DFT results

formula; system; functional; remark; result
amorphous HfO2 surface with an OH density of 6.7 nm⁻²; "reaction O-H* + HfCp(OMe)3 → O-Hf(OMe)3* + CpH (HfCp(OMe)3 = (cyclopentadienyl)trimethoxohafnium) at a full inhibitor layer of (dimethylamino)trimethylsilane (bound by SiMe3(NMe2) + H* → SiC3H9* + C2H7N; 2.5 per nm²), less one molecule per cell,, 1.19 nm² cell, gas at 10 Pa"; transition-state theory on optB88-vdW//r2SCAN+rVV10; "not checked against measurements; one patch of a glass that a learned potential made; with estimated vibrations"; "Arrhenius activation energy of the reaction from the adsorbed state at 250 °C 0.83 eV; log10 k_fwd (k_fwd in s⁻¹, adsorbed reactant) at 250 °C 4.0; log10 of the reverse rate constant in s⁻¹ at 250 °C -2.0; log10 γ (γ = reaction probability per collision) at 250 °C -3.7"
bare tungsten(110); "reaction C2H5S2* → C2H5S* + S* at a full inhibitor layer of 1,2-ethanedithiol (bound by ethanedithiol → C2H5S2* + ½ H2; 3.4 per nm²), 1.48 nm² cell"; r2SCAN+rVV10; -; "d_TS(S–C) of the bond cleaved in the reaction 2.22 angstrom; TS imaginary frequency (lower bound) 330 cm-1; zero-point energy correction to the activation energy -0.06 eV"
bare molybdenum(110); "MoF6 adsorbed on a full inhibitor layer of bis(dimethylamino)dimethylsilane (bound by SiMe2(NMe2)2 → SiC6H17N2* + ½ H2; 2.0 per nm²), 1.54 nm² cell"; rev-vdW-DF2//r2SCAN+rVV10; "not checked against measurements; the adsorbed precursor is ionized, so this holds only at about one per cell"; molecular ΔE_ads (negative for binding) -2.18 eV
silicon (100)-(2×1) surface in which every dimer carries one NH2 group and one hydrogen atom (NH2 always on the same side of the row); "reaction Si-H* + Ru(EtCp)2 → Si-Ru(EtCp)* + EtCpH (Ru(EtCp)2 = bis(ethylcyclopentadienyl)ruthenium) at a full inhibitor layer of butanethiol (bound by BuSH + NH2* → C4H9S* + NH3; 3.4 per nm²), 1.18 nm² cell"; r2SCAN+rVV10; -; "reacting H···C separation at the transition state 1.55 angstrom; reacting Ru···Si separation at the transition state 2.42 angstrom; reacting Si···H separation at the transition state 2.73 angstrom; TS Ru–C distance (reacting, shortest of 5) 2.25 angstrom; reacting Ru-C distance at the transition state, longest of 5 3.63 angstrom"